Simulation summary

[optB88-vdW//rev-vdW-DF2] Cp/Si-terminated TaSi₂(101̄2), 1.53 nm² cell (remark: not checked against measurements): adlayer formation energy per adsorbate at 0.7/nm², with gaseous CH₄ and H₂ as reference states = 5.19 eV, adlayer formation energy per adsorbate at 1.3/nm², with gaseous CH₄ and H₂ as reference states = 5.26 eV, adlayer formation energy per adsorbate at 2.0/nm², with gaseous CH₄ and H₂ as reference states = 5.31 eV, adlayer formation energy per adsorbate at 2.6/nm², with gaseous CH₄ and H₂ as reference states = 5.34 eV, adlayer formation energy per adsorbate at 3.3/nm², with gaseous CH₄ and H₂ as reference states = 5.47 eV, adlayer formation energy per adsorbate at 3.9/nm², with gaseous CH₄ and H₂ as reference states = 5.52 eV
[r2SCAN] elemental ruthenium (Fm3̄m), rhodium on a ruthenium site at a coherent twin boundary (CTB) on (111) (remark: this method missed its lab check): Δγ per 1% of sites (dilute random solution estimate) = 6.2 mJ/m²
[r2SCAN on r2SCAN+rVV10 geometries] vitreous Ga₂O₃, one H2O molecule, at one cell's bottleneck, centred 1.86 Å from the nearest atom of the undisturbed glass, closest contact H to O 1.37 Å (remark: not checked against measurements; a learned potential made the glass; for the intact gas, which may also react with the glass; the gas reacts beyond the saddle; one of the path's saddles is unconfirmed, so the barrier may be too low; a lower site may be missing): diffusion energy barrier ΔE_diff (top of the easiest pathway through the glass, with the lowest-energy site as zero) = 2.62 eV
[HSE06 ΔSCF on r2SCAN geometries] ordered Hf₀.₅Zr₀.₅O₂ (Pc), Hf-site Ta, polar orthorhombic phase, Hf and Zr in alternate (001) planes, charge +1, atom: Zr with 7 O at 2.08 to 2.26 Å, 3.7 Å from the defect (remark: such values missed their lab check, which had only other elements): Zr 3d BE shift vs. pristine crystal = 0.23 eV
[transition-state theory on r2SCAN+rVV10] OH-terminated amorphous SiO₂ (4.1 OH nm⁻²), reaction [C5H9O2]* + HfCl4 → Cl* + [C5H9O2]HfCl3 at a full inhibitor layer of pivalic acid (bound by tBuCOOH + OH* → C5H9O2* + H2O; 2.8 per nm²), 1.45 nm² cell, gas at 10 Pa (remark: not checked against measurements; a higher saddle may lie on the way; one patch of a glass that a learned potential made; the slab has a lower form; with estimated vibrations): lg(A/s⁻¹) for the forward reaction of the adsorbed reactant, T = 250 °C = 13.1, log10 of the first-order rate constant for reaction of the adsorbed species, in s⁻¹, at 250 °C = 0.8
[r2SCAN+rVV10] (2×1)-reconstructed Si(100) with one H on every dimer atom after H→Cl exchange of 3.4 per nm², reaction H(surface) + HCl(g) → Cl(surface) + H2(g), 1.18 nm² cell (remark: this method missed its lab check on metals): mean reaction energy between zero coverage and this coverage = -0.84 eV, avg. reaction energy, initial coverage 1.7 nm⁻², final coverage as stated = -0.83 eV
[optB88-vdW//rev-vdW-DF2] reaction 5 Al(C2H5)3(g) + TaCl5(g) → Ta(s) + 5 Al(C2H5)2Cl(g) + 5/2 C2H4(g) + 5/2 C2H6(g) (remark: this method missed its lab check, putting depositions too far uphill): electronic contribution to the reaction energy = -1.61 eV, reaction Gibbs energy at 200 °C with all gaseous species at partial pressures of 1 bar = -4.35 eV, reaction Gibbs energy at 300 °C with all gaseous species at partial pressures of 1 bar = -4.91 eV, reaction Gibbs energy at 400 °C with all gaseous species at partial pressures of 1 bar = -5.44 eV
[r2SCAN] In-Zn-O in the amorphous phase (In:Zn at. ratio 2:1), In atom (neighbours O at 2.04, 2.10, 2.12, 2.21 and 2.24 Å; nearest metal In at 3.21 Å; 3.35 Å from the defect) at an O vacancy holding two H (charge +1; as two H on metals; the missing O was bonded to 3 In and 1 Zn; nearest metals In at 2.2 Å, In at 2.2 Å, In at 2.5 Å, Zn at 2.6 Å and In at 3.3 Å) (remark: a learned potential made the glass; the structure isn't a minimum in HSE06; this method's Ga and In couplings were 30 to 70% too small in two measured radicals; the isotropic part lacks core polarization; this form is never the stable one in HSE06): ¹¹⁵In isotropic hyperfine coupling constant = -17.1 MHz, principal hyperfine parameter Aii of ¹¹⁵In (smallest in magnitude) = -8.7 MHz, second-strongest principal hyperfine coupling to the indium-115 nucleus = -21.1 MHz, largest-magnitude principal value of the ¹¹⁵In hyperfine tensor = -21.6 MHz
[r2SCAN+rVV10//PBE0-D3(BJ)] gas-phase reaction Zr2F8 → 2 ZrF4 (remark: not checked against measurements): ΔH_diss(298 K) = 100.0 kJ/mol
[r2SCAN+rVV10] Cd:Hf₀.₅Zr₀.₅O₂ in the non-polar Pbcn phase, with Cd on 3.12% of cation sites and compensating V_O on 1.56% of O sites, stress-free, one quasi-random Zr16Hf15CdO63 cell (remark: not checked against measurements): calculated band gap (counting any defect levels) = 3.98 eV
[LDA] gadolinium-doped wurtzite GaN (41.7% of cation sites), stress-free, one quasi-random Ga28Gd20N48 cell, single domain (remark: the same calculation in r2SCAN+rVV10 missed its lab check): piezoelectric tensor component d33 = 20.0 pm/V, piezoelectric tensor component d31 = -9.3 pm/V, piezoelectric tensor component d15 = -7.8 pm/V, thin-film piezoelectric coefficient d33,f along c, substrate-clamped = 8.76 pm/V
[ωB97M-V without VV10//ωB97X-D3(BJ)] gaseous Al(NEtMe)3, name: tris(ethylmethylamido)aluminium (remark: not checked against measurements): static electronic polarizability (αxx + αyy + αzz)/3 = 24.5 Å^3
[r2SCAN+rVV10] free-standing Al₂O₃(2̄01) (θ parent phase, C2/m, thickness of 10 cation layers), indexed on a 11.8 × 2.9 × 5.6 Å cell, bare (remark: not checked against measurements): ⟨M–O⟩ bond length of 3-coordinated surface O atoms = 1.80 Å, avg. Bader charge of surface O (CN = 3) = -1.65 e
[transition-state theory with Eckart tunneling on PW6B95-D3(BJ)//ωB97X-D3(BJ)] reaction Co(CH₂CHCH₂)(CO)₃(g) + SiH₃N(CH₃)₂(g) → Co(N(CH₃)₂)(CO)₃(g) + SiH₃CH₂CHCH₂(g) (ligand exchange) (remark: not checked against measurements; needs a change of spin, so may be far slower): decadic logarithm of the infinite-pressure rate coefficient in cm³ s⁻¹ molecule⁻¹ for the triplet route at 100 °C = -38.7, decadic logarithm of the infinite-pressure rate coefficient in cm³ s⁻¹ molecule⁻¹ for the triplet route at 200 °C = -33.6, decadic logarithm of the infinite-pressure rate coefficient in cm³ s⁻¹ molecule⁻¹ for the triplet route at 300 °C = -30.2, decadic logarithm of the infinite-pressure rate coefficient in cm³ s⁻¹ molecule⁻¹ for the triplet route at 400 °C = -27.8
[ωB97M-V//r2SCAN+rVV10] Ru(EtCp)2 adsorbed on amorphous HfO2 with 6.7 OH per nm², coverage 0.84 per nm², intact (remark: not checked against measurements; one small patch, and a learned potential made the glass): adsorption energy, negative when adsorption is favourable = -1.52 eV
[B2GP-PLYP-D3(BJ)//ωB97X-D3(BJ)] dissociative electron attachment to gas-phase GaCl yielding Cl⁻ and Ga (remark: not checked against measurements): thermochemical onset at 0 K = 1.23 eV
[RPBE] a single Ru adatom at a close-packed step of Rh(100) (remark: functionals disagree on its spin): energy at the lower step edge relative to the terrace = -0.327 eV
[transition-state theory on rev-vdW-DF2//r2SCAN+rVV10] bare Pt(111), reaction MoO2Cl2 → MoO2Cl* + Cl* at a full inhibitor layer of bis(dimethylamino)dimethylsilane (bound by SiMe2(NMe2)2 → SiC6H17N2* + ½ H2; 1.2 per nm²), 1.67 nm² cell, gas at 10 Pa (remark: not checked against measurements; from a constrained structure, not a true saddle; the product can fall back, so it assumes a further step that takes 1 s; with estimated vibrations): log₁₀ of the net reaction rate per surface site (s⁻¹) at 250 °C, side reactions ignored = 4.2, log₁₀ of the net reaction rate per surface site (s⁻¹) at 400 °C, side reactions ignored = 1.1, log₁₀ of the net reaction rate per surface site (s⁻¹) at 550 °C, side reactions ignored = -1.4
[PBE0-D3(BJ)/SMD//B3LYP-D4 with no outer waters and a literature proton hydration energy] Co(C₆H₄O₂)(H₂O)₄(aq) = Co(C₆H₄O₂)(OH)(H₂O)⁻ + 2 H₂O + H⁺, ligand, in any protonation state: catecholate (remark: the same calculation in ωB97M-V/SMD missed its lab check; the method's mean absolute error on like measurements is 4.1 log units): −log₁₀ Ka (T = 25 °C) = 10.2
[CCSD(T)//ωB97X-D3(BJ)] dissociative electron capture by Ru(OAc) in the gas phase to form Ru⁻ and OAc (remark: not checked against measurements; an atom's spin-orbit lowering may be too small): thermochemical onset at 0 K = 2.66 eV
[ωB97M-V/C-PCM//B3LYP-D4] the aqueous cleavage of the Si-O bond of Si(CH3)(OH)2-OSi(OH)3 (a cluster model of a low-k organosilicate) by H3PO4, 3 further explicit waters, etchant at 1 mol/L, an alternative to the lowest path found, direct path with no adduct (remark: this method missed its lab check): Gibbs free energy barrier at 25 °C (largest rise from the reactants or any preceding minimum) = 85.0 kJ/mol
[r2SCAN-D4/SMD//B3LYP-D4 with no outer waters and a literature proton hydration energy] acid dissociation [Al(HO₂)(H₂O)₅]²⁺ ⇌ [Al(HO₂)(OH)(H₂O)₄]⁺ + H⁺ in water, ligand, in any protonation state: peroxide (remark: the same calculation in ωB97M-V/SMD missed its lab check; the method's mean absolute error on like measurements is 4.0 log units): −log₁₀ Ka (T = 25 °C) = 0.6
[PBE0-D3(BJ)//ωB97X-D3(BJ)] I atom loss from gaseous CH₂BrI to form CH₂Br (remark: not checked against measurements): dissociation energy at 0 K = 2.11 eV
[rev-vdW-DF2] PF on the Ni/Si-terminated (111) surface of NiSi (remark: this method missed its lab check): formation energy E_f with respect to gaseous HF, PH₃ and H₂ = -1.27 eV
[transition-state theory on rev-vdW-DF2//r2SCAN+rVV10] Cu₂O(100) with a bridging OH density of 5.6 nm⁻², as a model of the native oxide on Cu, reaction Ti(NMe2)4 → Ti(NMe2)3* + NMe2* (with further changes of bonds; Ti(NMe2)4 = tetrakis(dimethylamido)titanium), 1.43 nm² cell, gas at 10 Pa (remark: this method missed its lab check on sticking probabilities; with estimated vibrations): log10 of the first-order rate constant for reaction of the adsorbed species, in s⁻¹, at 250 °C = 3.1
[HSE06 (relaxed in HSE06)] interstitial H in amorphous In-Ga-Zn oxide (In:Ga:Zn = 5:1:6), 162-atom sample no. 3, Fermi level at the conduction band minimum, against ½H2 (remark: a learned potential made the glass; not checked against measurements): lowest defect formation energy over all sites, charge state +1 = -1.38 eV, formation energy E_f at the most favorable site for charge -1, with the -1 state restricted to the hydride = 0.79 eV
[scalar-relativistic r2SCAN] isolated neutral H–Ag diatomic system, lowest electronic state found, relative to the separate atoms (remark: not checked against measurements): energy relative to the separated atoms at R = 1.2 Å = -0.475 eV, energy relative to the separated atoms at R = 1.3 Å = -1.523 eV
[r2SCAN+rVV10] rutile-based superlattice of TiO₂ and HfO₂ layered parallel to the (001) plane, 1 and 1 cation planes in turn, stress-free, space group Cmm2, the ideal rutile cell's axes a ≤ b (remark: not checked against measurements; from finite fields, so perhaps 2-3% low): high-frequency dielectric constant along a = 4.96, ε∞ along b = 4.96, optical-frequency dielectric constant for E ∥ c = 5.37
[r2SCAN+rVV10] hydroxylated m-ZrO₂(1̄11) surface (4.5 bridging OH/nm²), reaction O-H* + MoCl5 → O-MoCl4* + HCl at a full inhibitor layer of butylphosphonic acid (bound by BuPO3H2 + OH* → PC4H10O3* + H2O; 4.5 per nm²), less one molecule per cell,, 1.33 nm² cell (remark: not checked against measurements; a surface atom is drawn up, over an unknown barrier; other bonds change too; the reference layer relaxed to a lower form; the separated products may be too high): reaction energy from the separated reactants to the separated products = -1.05 eV
[r2SCAN+rVV10//rev-vdW-DF2] CH₃O on Al-terminated gamma-TiAl(110) (remark: the same calculation in rev-vdW-DF2 missed its lab check; the slab's lower magnetic state isn't used): formation energy E_f with respect to gaseous CH₄, H₂O and H₂ = -0.15 eV
[r2SCAN+rVV10] SiMe2(NMe2)2 adsorbed on bare bixbyite In2O3(111), coverage 0.56 per nm², intact: d_min(N_ads-In_surf) = 2.42 Å, largest Δr(Si–N) upon adsorption = 0.103 Å, largest Δr(C–N) upon adsorption = 0.041 Å, largest Δr(Si–C) upon adsorption = -0.018 Å
[rev-vdW-DF2] CCHCHCH(O)CC* dissociation into CCHCHCHO* and C2* on Mo(321) (remark: not checked against measurements): energy change of the surface reaction, each species adsorbed on its own = -0.50 eV